Computed values

LDA run on ordered Hg0.5Zn0.5S (space group No. 186), Br_S center (next to 1 Hg and 3 Zn), 1 out of 16 (remark: doubtful: it includes the strain energy of another functional's geometry) finished: substitution energy = 0.7 eV
PBEsol run on CaMg3 (space group Fm-3m), Cd substituting for Mg (next to 8 Mg), 1 in 24 finished: substitution energy = -0.3 eV
PET-OMAD-S (machine-learned potential) run on ordered Ge0.4Si0.6 (space group No. 12), B_Si center (next to 4 Ge), 1 out of 18 finished: substitution energy = 0.6 eV
PBEsol run on Ca1 H8 Mg3 (space group No. 71), Au_Mg center (site 1 of 2), 1 out of 6 (remark: doubtful: it relaxed to a cell whose proportions differ from the given one's by over 8%) finished: substitution energy = 2.4 eV
r2SCAN run on As2 Ga2 In1 P1 (space group No. 156), Zn_In center, 1 out of 4 finished: substitution energy = 0.2 eV
LDA run on Mo1 S2 Se2 W1 (space group No. 187), Ta_W center, 1 out of 4 (remark: doubtful: it includes the strain energy of another functional's geometry) finished: substitution energy = -0.4 eV
MACE-MPA-0 (machine-learned potential) run on As2 Br3 Cu6 P3 (space group No. 146), Si_As center (site 1 of 2), 1 out of 4 finished: substitution energy = 0.2 eV
MACE-MPA-0 (machine-learned potential) run on Fe1 Li1 P1 (space group No. 129), Mn_Fe center, 1 out of 8 finished: substitution energy = 0.0 eV
SevenNet-l3i5+D3(BJ) (machine-learned potential) run on O4 Sn1 Zr1 (space group No. 164), Cl_O center (next to 3 Sn), 1 out of 16 finished: substitution energy = 1.7 eV
PET-OMat-S (machine-learned potential) run on Al1 C2 Sb1 Ti4 (space group No. 187), Sn_Al center, 1 out of 4 finished: substitution energy = -0.5 eV
PBE run on rutile germanium(IV) oxide, P_O center, 1 out of 16 finished: substitution energy = 6.4 eV
r2SCAN+SOC run on Ca1 Pd5 (space group No. 191), Sr_Ca center, 1 out of 6 (remark: doubtful: it includes the strain energy of another functional's geometry) finished: substitution energy = -0.1 eV
PBEsol run on Co3 Ni1 Si8 (space group No. 47), Cu_Co center (site 1 of 2), 1 out of 6 finished: substitution energy = 1.6 eV
PBE run on Mg1 Si1 (space group No. 2), Zn_Mg center (site 2 of 3), 1 out of 18 (remark: doubtful: it includes the strain energy of another functional's geometry) finished: substitution energy = 0.5 eV
LDA run on ordered In0.5Ga0.5S (space group No. 186), Co_In center, 1 out of 8 (remark: doubtful: it includes the strain energy of another functional's geometry) finished: substitution energy = 2.0 eV
LAK run on thorium hexaboride (space group No. 221), La_Th center, 1 out of 4 (remark: doubtful: it includes the strain energy of another functional's geometry) finished: substitution energy = -0.6 eV